First-principles data

Task: estimate the DFT-PBEsol result for B2 NiAl (Pm-3m).
Answer: density of states N(E) averaged over approximately EF ± 0.2 eV 0.407 states/eV per atom and mean carrier speed at the Fermi energy 7.473 10⁵ m/s

Q: What does PET-OMat-S (machine-learned potential) give for Cu2NiWO6 (R3)?
A: The atomic volume is 10.8 A^3/atom.

Task: estimate the DFT-PBEsol result for PtCu2Al3 (P4/mmm).
Answer: atomic volume 13.5 A^3/atom

Q: What does DFT-PBEsol give for vacancy-ordered double perovskite Cs2SnCl6 (Fm-3m)?
A: The GH is 6.15 GPa, the E_VRH is 15.57 GPa, the single-crystal elastic constant C11 is 17.31 GPa, the single-crystal elastic constant C12 is 7.98 GPa and the single-crystal elastic constant C44 is 7.40 GPa.